AuNi2In (I-4m2) | BEEF-vdW | in-plane ρλ product 12.88 10⁻¹⁶ Ω m² | ρ$_{0}$ × λ (∥ c) 7.307 10⁻¹⁶ Ω m²
NbTaC$_{2}$ (P-6m2) | PBEsol | in-plane ρλ product 11.12 10⁻¹⁶ Ω m² | ρ$_{0}$ × λ (∥ c) 5.803 10⁻¹⁶ Ω m²
PtZn (P4/nmm) | PBEsol | in-plane ρλ product 7.832 10⁻¹⁶ Ω m² | ρ$_{0}$ × λ (∥ c) 17.13 10⁻¹⁶ Ω m²
SnV (I4/mmm) | r2SCAN | in-plane ρλ product 11.01 10⁻¹⁶ Ω m² | ρ$_{0}$ × λ (∥ c) 58.23 10⁻¹⁶ Ω m²
PtCaN (P4/mmm) | r²SCAN+D3(BJ)-ATM+SOC | in-plane ρλ product 147.8 10⁻¹⁶ Ω m² | ρ$_{0}$ × λ (∥ c) 4.291 10⁻¹⁶ Ω m²
hcp Ti, uniaxially strained by -1% along [0001] | r2SCAN | in-plane ρλ product 12.59 10⁻¹⁶ Ω m² | ρ$_{0}$ × λ (∥ c) 10.49 10⁻¹⁶ Ω m² | E$_{strain}$ 0.810 meV/atom | uniaxial normal stress (compression negative) -1.557 GPa
V2C (R-3m), on the lattice of Mo2C | PBEsol | in-plane ρλ product 16.96 10⁻¹⁶ Ω m² | ρ$_{0}$ × λ (∥ c) 11.23 10⁻¹⁶ Ω m²
MoP (P-6m2), +1% (0001) biaxial strain | PBEsol | in-plane ρλ product 12.51 10⁻¹⁶ Ω m² | ρ$_{0}$ × λ (∥ c) 9.054 10⁻¹⁶ Ω m² | E$_{strain}$ 3.475 meV/atom | avg. in-plane stress (+ = tension) 3.836 GPa
PtRh$_{2}$Ru (P4/mmm) | r2SCAN | in-plane ρλ product 4.444 10⁻¹⁶ Ω m² | ρ$_{0}$ × λ (∥ c) 7.206 10⁻¹⁶ Ω m²
TaP (R3m) | r2SCAN | in-plane ρλ product 12.30 10⁻¹⁶ Ω m² | ρ$_{0}$ × λ (∥ c) 24.57 10⁻¹⁶ Ω m²
GaPdBa (P-6m2) | r2SCAN | in-plane ρλ product 14.13 10⁻¹⁶ Ω m² | ρ$_{0}$ × λ (∥ c) 18.09 10⁻¹⁶ Ω m²
ReVP$_{2}$ (P-3m1) | r2SCAN | in-plane ρλ product 11.42 10⁻¹⁶ Ω m² | ρ$_{0}$ × λ (∥ c) 11.29 10⁻¹⁶ Ω m²
hcp Cd, under 3 GPa | SOGGA | in-plane ρλ product 12.54 10⁻¹⁶ Ω m² | ρ$_{0}$ × λ (∥ c) 9.858 10⁻¹⁶ Ω m²
BaCo2GeP (I4mm) | PBEsol | in-plane ρλ product 14.99 10⁻¹⁶ Ω m² | ρ$_{0}$ × λ (∥ c) 25.05 10⁻¹⁶ Ω m² | VRH Poisson's ratio 0.246 | polycrystalline P-wave velocity 4.878 km/s | isotropic aggregate V$_{S}$ 2.833 km/s | θ$_{D}$ from the mean sound velocity 357.1 K
TaZr (P4/nmm) | r²SCAN+D3(BJ)-ATM | in-plane ρλ product 6.059 10⁻¹⁶ Ω m² | ρ$_{0}$ × λ (∥ c) 11.98 10⁻¹⁶ Ω m²
BaZn2Al2 (P4/mmm) | PBEsol | in-plane ρλ product 12.81 10⁻¹⁶ Ω m² | ρ$_{0}$ × λ (∥ c) 20.37 10⁻¹⁶ Ω m² | VRH Poisson's ratio 0.207 | polycrystalline P-wave velocity 4.723 km/s | isotropic aggregate V$_{S}$ 2.870 km/s | θ$_{D}$ from the mean sound velocity 339.6 K
NiZnSb$_{2}$ (P-3m1) | r2SCAN | in-plane ρλ product 14.71 10⁻¹⁶ Ω m² | ρ$_{0}$ × λ (∥ c) 17.03 10⁻¹⁶ Ω m²
RuHf$_{2}$ (I4/mmm), in the unit cell of Ti$_{2}$Ru | r2SCAN | in-plane ρλ product 6.477 10⁻¹⁶ Ω m² | ρ$_{0}$ × λ (∥ c) 16.17 10⁻¹⁶ Ω m²
AlCuCa (P-6m2) | r2SCAN | in-plane ρλ product 9.216 10⁻¹⁶ Ω m² | ρ$_{0}$ × λ (∥ c) 11.44 10⁻¹⁶ Ω m² | structural energy difference relative to the P-62m form 54.73 meV/atom
SnRh$_{3}$ (I4/mmm) | r2SCAN | in-plane ρλ product 7.493 10⁻¹⁶ Ω m² | ρ$_{0}$ × λ (∥ c) 13.02 10⁻¹⁶ Ω m² | structural energy difference relative to the P63/mmc form 4.00 meV/atom
AlNiTa$_{4}$ (I422) | PBEsol | in-plane ρλ product 11.66 10⁻¹⁶ Ω m² | ρ$_{0}$ × λ (∥ c) 10.97 10⁻¹⁶ Ω m² | VRH Poisson's ratio 0.378 | polycrystalline P-wave velocity 4.468 km/s | isotropic aggregate V$_{S}$ 1.978 km/s | θ$_{D}$ from the mean sound velocity 263.8 K
Pd$_{2}$TiHf$_{3}$ (P4mm) | PBEsol | in-plane ρλ product 11.49 10⁻¹⁶ Ω m² | ρ$_{0}$ × λ (∥ c) 16.51 10⁻¹⁶ Ω m² | VRH Poisson's ratio 0.316 | polycrystalline P-wave velocity 4.364 km/s | isotropic aggregate V$_{S}$ 2.262 km/s | θ$_{D}$ from the mean sound velocity 287.6 K
CTiV (P-3m1), 2 + 2 superlattice | PBEsol | in-plane ρλ product 13.27 10⁻¹⁶ Ω m² | ρ$_{0}$ × λ (∥ c) 17.83 10⁻¹⁶ Ω m² | VRH Poisson's ratio 0.276 | polycrystalline P-wave velocity 7.675 km/s | isotropic aggregate V$_{S}$ 4.267 km/s | θ$_{D}$ from the mean sound velocity 624.5 K
Zr$_{2}$CO (R-3m), uniaxially strained by -1% along [0001] | r2SCAN | in-plane ρλ product 9.550 10⁻¹⁶ Ω m² | ρ$_{0}$ × λ (∥ c) 29.10 10⁻¹⁶ Ω m² | E$_{strain}$ 1.046 meV/atom | uniaxial normal stress (compression negative) -2.670 GPa